Computed values

## MnVCo6Al4 (I4/mmm)
PET-OMat-S (machine-learned potential) results
polycrystalline transverse sound velocity: 3.826 km/s
Debye temperature from elastic constants: 557.6 K